DFT results

Within r²SCAN, Ba3Ag2Sn2 (001) (C2/m) (film 7.8 angstroms in thickness) is found to have a surface energy of 0.61 J/m2.
Within GGA-PBEsol, LaRhSn2 (001) (Cmcm) (film 6.9 angstroms in thickness) is found to have a surface energy of 1.06 J/m2.
Cu5P2 (110) (Ibam) (film 10.2 angstroms in thickness) was studied in GGA-PBEsol, where its surface energy equals 1.06 J/m2.
Within LAK, Na2PdH4 (100) (I4/mmm) (film 13.1 angstroms in thickness) (remark: doubtful: it includes the strain energy of another functional's geometry) is found to have a surface energy of 0.39 J/m2.
WCuAl (0001) (P3112) (film 8.5 angstroms in thickness) was studied in HSE (remark: doubtful: it includes the strain energy of another functional's geometry), where its surface energy equals 1.77 J/m2.
Within LDA, the (10-11) surface of Ni2AuIn4 (R-3m) (3.6 Å film) (remark: doubtful: it includes the strain energy of another functional's geometry) is found to have a surface energy of 1.06 J/m2.
Within SevenNet-0 (machine-learned potential), CuIn2PSe2 (100) (I-4m2) (film 6.2 angstroms in thickness) is found to have a surface energy of 0.41 J/m2.
The (11-20) surface of RbCdIrCl6 (P312) (13.0 Å film) was studied in r²SCAN, where its surface energy equals 0.39 J/m2.
Within r2SCAN+SOC, PdAu2Sn4 (110) (C2/m) (film 11.7 angstroms in thickness) (remark: doubtful: it includes the strain energy of another functional's geometry) is found to have a surface energy of 0.82 J/m2.
Within SevenNet-l3i5 (machine-learned potential), Rb2Cu2ZrS4 (010) (C2/m) (film 3.8 angstroms in thickness) is found to have a surface energy of 0.17 J/m2.
Within rev-vdW-DF2, CaPtGe (10-10) (P-62m) (film 18.2 angstroms in thickness) (remark: doubtful: it includes the strain energy of another functional's geometry) is found to have a surface energy of 1.15 J/m2.
Within GGA-PBEsol, Ti2CoNi2Si4 (11-20) (P3m1) (film 7.7 angstroms in thickness) is found to have a surface energy of 2.22 J/m2.
ordered BeHg0.5Zn0.5S2 (010) (Cm) (film 5.5 angstroms in thickness) was studied in MACE-MPA-0 (machine-learned potential), where its surface energy equals 0.28 J/m2.
Pt7Sn3 (100) (C2/m) (film 15.2 angstroms in thickness) was studied in PET-OMat-S (machine-learned potential), where its surface energy equals 0.78 J/m2.
FeCoPt (11-20) (P-6m2) (film 10.2 angstroms in thickness) was studied in GGA-PBEsol, where its surface energy equals 2.22 J/m2.
The (11-20) surface of Sc2HfIr2 (P-3m1) (4.5 Å film) was studied in r2SCAN+SOC (remark: doubtful: it includes the strain energy of another functional's geometry), where its surface energy equals 1.73 J/m2.